Simulation summary

Crystal	Space group	Method	Remark	Result
Bi2Al2Te3S3	Pm	HSE06+D3	-	mean distance from the Al site to its first shell of neighbours 2.592 Å
cubic IrRh7	Fm-3m	DFT-PBEsol	without LO-TO splitting	highest zone-center phonon 248 cm-1